DFT results

r2SCAN+rVV10 gives Sr2Si5N8 in Cc a bulk modulus of 176 GPa.
r2SCAN predicts that InNb2O5 in Pnma has a bulk modulus of 43 GPa.
r2SCAN+rVV10 gives tetragonal Ba2InAs2F in P4_2/mcm, tetragonal a bulk modulus of 43 GPa.
r2SCAN gives tetragonal Lu2UO6 in P4_2/mnm, tetragonal a bulk modulus of 163 GPa.